Computed values

According to HSE06+BSE, HfZrGe2O8 (space group I-4m2) (+1.6% biaxial strain in the (100) plane) has a n at 589 nm including e–h interaction of 2.090. At the HSE06+BSE level, Mg2ZnO3 (space group P3m1) (at 12 GPa) shows a n at 589 nm including e–h interaction of 1.838. According to G0W0+BSE, tetragonal BaO (space group P4_2/mnm, No. 136) has a n at 589 nm including e–h interaction of 1.977. Measurements on BaO (Fm-3m) find a refractive index of 1.98 (at 589.3 nm, 293 K). At the HSE06+BSE level, trigonal Zn2BeCdS4 (space group P3m1, No. 156) shows a n at 589 nm including e–h interaction of 2.549. At the HSE06+BSE level, trigonal YLaO3 (space group P-3m1, No. 164) (-1% uniaxial strain along [0001]) shows a n at 589 nm including e–h interaction of 2.163. At the HSE06+BSE level, tetragonal ZnBeSe2 (space group P-4m2, No. 115) (+2% uniaxial strain along [001]) shows a n at 589 nm including e–h interaction of 2.741. At the HSE06+BSE level, tetragonal Al2CaS4 (space group I422, No. 97) (on the lattice of SrAl2S4) shows a n at 589 nm including e–h interaction of 2.375. According to HSE06+BSE, orthorhombic Al2B3N5 (space group Imm2, No. 44) (+2% biaxial strain in the (001) plane, other dimensions held) has a n at 589 nm including e–h interaction of 2.203. At the G0W0+BSE level, monoclinic Al3InSc2N6 (space group Pm, No. 6) shows a n at 589 nm including e–h interaction of 2.652. At the HSE06+BSE level, orthorhombic K3FrBr4 (space group Cmmm, No. 65) (on the lattice of FrK3Cl4) shows a n at 589 nm including e–h interaction of 1.849. According to HSE06+BSE, orthorhombic CaRbCsBrI3 (space group Imm2, No. 44) has a n at 589 nm including e–h interaction of 1.972. According to HSE06+BSE, tetragonal ZrO2 (space group P4_2/nmc, No. 137) (+1.5% shear strain between [100] and [001]) has a n at 589 nm including e–h interaction of 2.340. In experiments on ZrO2 (tetragonal, P42/nmc), the refractive index is 2.05 (film, visible region, approximate). According to HSE06+BSE, AlN (space group Fm-3m) (+3.6% shear strain between [110] and [001]) has a n at 589 nm including e–h interaction of 2.386. In the lab, unstrained AlN (P63mc) shows a refractive index of 2.1. According to G0W0+BSE, rhombohedral AlBN2 (space group R3m, No. 160) (+0.75% shear strain between [1-100] and [0001]) has a n at 589 nm including e–h interaction of 2.232. At the HSE06+BSE level, tetragonal InNa2PS4 (space group I-42m, No. 121) shows a n at 589 nm including e–h interaction of 2.741. At the HSE06+BSE level, NbSbP2O10 (space group P4mm) shows a n at 589 nm including e–h interaction of 1.952.